Compound & Space group & Case & Functional & Remark & Result \\
\hline
orthorhombic ordered PtGe0.5Si0.5 & Pmn2_1, orthorhombic & +1% biaxial strain in the (010) plane & PET-OMat-S (machine-learned potential) & - & volume 16.2 Å³/atom \\
orthorhombic LS2 & Ccc2, orthorhombic & - & GGA-PBE & - & electron effective mass 0.57 m_e \\
monoclinic Sn2MnLiF11 & C2/m, monoclinic & - & r²SCAN & - & largest spin moment on one atom 4.620 μB \\
hexagonal Sn2Cu3Au3 & P-6m2, hexagonal & - & DFT-LDA & doubtful: it includes the strain energy of another functional's geometry & formation energy 0.06 eV/atom \\